Calculated properties

r2SCAN+U gives Ba₃AcMn₂O₈ [Amm2] an average Bader charge of Ba of 1.53 e, an average Bader charge of Mn of 1.86 e, an average Bader charge of Ac of 2.24 e and an average Bader charge of O of -1.32 e.

r2SCAN meta-GGA gives CaPd2Zn [R-3m] a rigidity modulus of 26.4 GPa, a Young's modulus of 68.7 GPa, a ν of 0.30, a ρ of 6.75 g/cm³, a B of 52.8 GPa and a universal anisotropy index (5G_V/G_R + K_V/K_R − 6) of 1.9.

r2SCAN meta-GGA gives AcScWO₆ [P3̄1c] an average atomic basin volume of scandium from Bader analysis of 8.3 Å^3, an average atomic basin volume of actinium from Bader analysis of 22.7 Å^3, an average atomic basin volume of tungsten from Bader analysis of 8.6 Å^3 and an average atomic basin volume of oxygen from Bader analysis of 15.2 Å^3.

r2SCAN+U predicts that Cu₂MnCl₄ [Cmmm] has an E above hull of 51 meV/atom and a ρ of 3.75 g/cm³.